Calculated properties

aqueous species Fe(CH3S)(H2O)5²⁺, octahedral, sextet, ligand bound by 1 thiol S; ligand, in any protonation state: methanethiolate by B3LYP-D4/C-PCM with no outer waters (remark: a ligand is largely a radical, so the oxidation state is only formal) → bond length from Fe to the ligand's thiol S 2.299 Å, shortest Fe–O(water) distance 2.101 Å, max. iron–water bond length r(Fe–O_w) 2.203 Å